Simulation summary

* Mo$_{3}$TeS$_{5}$ (Cmc2$_{1}$), (001) face: r²SCAN+rVV10 surface energy per unit area 0.20 J/m^2
* SnCd$_{15}$Hg$_{8}$Se$_{8}$S$_{16}$ (P1), (1-11) face: r²SCAN+rVV10 surface energy per unit area 0.36 J/m^2
* MgZrCo4 (F-43m), (100) surface: r2SCAN surface energy per unit area 2.12 J/m^2
* Ni$_{7}$Sc$_{3}$B$_{2}$ (P6$_{3}$/mmc), (20-21) face, spin polarization neglected: r2SCAN surface energy per unit area 2.26 J/m^2
* LaYB$_{2}$O$_{6}$ (R-3), (10-17) face: r2SCAN surface energy per unit area 0.90 J/m^2
* RuNiW$_{2}$ (I4/mmm), (110) face, spin polarization neglected: r2SCAN surface energy per unit area 3.33 J/m^2
* Hf2TiW3 (P63/mmc), (10-12) surface: r2SCAN surface energy per unit area 2.81 J/m^2
* MnFe5Si4 (R-3m), (0001) surface: r2SCAN surface energy per unit area 1.90 J/m^2
* Nb$_{6}$O (Fddd), (011) face: PBEsol surface energy per unit area 2.67 J/m^2
* Ru2ZrAl (P4/mmm), (111) surface: r2SCAN surface energy per unit area 2.30 J/m^2
* Be$_{3}$Cd$_{5}$Mg$_{2}$S$_{10}$ (I-4), (310) face: r2SCAN surface energy per unit area 0.54 J/m^2
* CuPd$_{2}$B (Cmcm), (111) face: r2SCAN surface energy per unit area 1.52 J/m^2
* AuNa$_{2}$As (Cmcm), (110) face: r2SCAN surface energy per unit area 0.42 J/m^2
* Ta3AlC (Cmcm), (131) surface: r2SCAN surface energy per unit area 2.75 J/m^2
* tetragonal Ni$_{2}$BaAs$_{2}$ (I4/mmm), (001) face, spin polarization neglected: r2SCAN surface energy per unit area 0.73 J/m^2
* AlIn$_{3}$As$_{4}$ (P-43m), (100) face: r²SCAN+rVV10 surface energy per unit area 0.92 J/m^2
* Al$_{6}$ON$_{5}$Cl (Cc), (310) face: r²SCAN+rVV10 (remark: may be polar) surface energy per unit area 1.74 J/m^2
* LaNiC2 (Amm2), (111) surface, no spin: PBEsol surface energy per unit area 1.23 J/m^2
* InPt (Pm-3m), (110) face: r2SCAN surface energy per unit area 0.76 J/m^2
* Ga$_{3}$Ni$_{3}$Ge$_{2}$ (R3m), (10-11) face, spin polarization neglected: r2SCAN surface energy per unit area 1.19 J/m^2
* Hf$_{8}$ZnCd$_{3}$Ca$_{4}$O$_{24}$ (Pmc2$_{1}$), (001) face: r2SCAN surface energy per unit area 1.55 J/m^2
* Li2MgSiTe4 (I-4), (211) surface: r²SCAN+rVV10 surface energy per unit area 0.49 J/m^2
* InScCu$_{2}$Ba$_{3}$O$_{5}$Te$_{2}$ (I4mm), (001) face: r2SCAN (remark: may be polar) surface energy per unit area 0.69 J/m^2
* V$_{2}$Zr$_{3}$Si$_{3}$C (P6$_{3}$/mcm), (11-20) face: r2SCAN surface energy per unit area 2.20 J/m^2
* GaLa$_{3}$O$_{6}$ (Cmc2$_{1}$), (131) face: r2SCAN surface energy per unit area 1.09 J/m^2
* PdY$_{2}$ (Fd-3m), (110) face: r2SCAN (remark: perhaps lowered by a distortion) surface energy per unit area 1.09 J/m^2
* Be2GeSi5As4 (Cm), (310) surface: r2SCAN surface energy per unit area 1.01 J/m^2
* HfTi7N8 (Fm-3m), (100) surface: r2SCAN surface energy per unit area 1.49 J/m^2
* Sn$_{23}$Sr$_{7}$Sb$_{2}$O$_{32}$ (P1), (010) face: r2SCAN (remark: may be polar) surface energy per unit area 0.38 J/m^2
* sulvanite-type TaCu$_{3}$Te$_{4}$, (110) face: r²SCAN+rVV10 surface energy per unit area 0.71 J/m^2
* AlGa$_{2}$Y (P-3m1), (10-11) face: r2SCAN surface energy per unit area 0.88 J/m^2
* Ag$_{2}$Tb$_{5}$Sb (Fmmm), (151) face: r²SCAN+rVV10 surface energy per unit area 1.16 J/m^2